Calculated properties

We ran PBEsol on Pd3CoPtNi7 [Pmm2] and found that its cell volume per atom is 12.0 Å^3/atom.

When silver-site lithium (Li_Ag) (10-fold site) in SrAg8Ga4 [P-1] (substitution level 1/16) is calculated with r2SCAN, the a is 5.276 Å, the b lattice parameter is 7.184 Å, the cell length c is 7.184 Å, the average bond length at the dopant site (10 nearest neighbors) is 2.806 Å and the relative variation of the volume per atom is -0.597 %.